Simulation summary

With r²SCAN, we obtain for trigonal Al6PN5 (space group P31m, #157) a CBM effective mass of 0.31 m_e.

Calculations on Ca2Mg4AsBi3 (space group Cm) (+2.4% uniaxial strain along [001]) with GGA-PBE yield a d_max from As to its first coordination shell of 2.791 Å and an average lateral strain of -0.595 %.

Calculations on In4TeSe2S (space group R3m) with PBE+D3(BJ) (remark: without LO-TO splitting) yield a highest Γ-point phonon frequency of 244 cm^-1.

Calculations on Al4SbPAs2 (space group Pm) (-3% biaxial strain in the (001) plane) with PET-OMat-S (machine-learned potential) (remark: without LO-TO splitting) yield a highest Γ-point phonon frequency of 405 cm^-1.

With GGA-PBEsol, we obtain for tetragonal Fe2Sb (space group P4/nmm, #129) a cell volume per atom of 15 Å³/atom.

Calculations on B2 nickel monoaluminide (space group Pm-3m, #221) with GGA-PBE (remark: doubtful: differences from other cells or methods may come from unequal k-meshes, smearings or other settings; without LO-TO splitting) yield a highest Γ-point phonon frequency of 291 cm^-1.

Calculations on TiNbCN (space group Cm) with GGA-PBEsol yield a unit-cell edge length a of 13.39 Å, a unit-cell edge length b of 3.061 Å, a unit-cell edge length c of 6.141 Å, a ρ of 6.790 g/cc, a mean nearest-neighbor separation of 2.140 Å and a β angle of the conventional unit cell of 103.4 deg.

With revPBE, we obtain for tetragonal TiWRh2 (space group P4/mmm, #123) (remark: doubtful: it includes the strain energy of another functional's geometry) an enthalpy of formation of -0.4 eV atom⁻¹.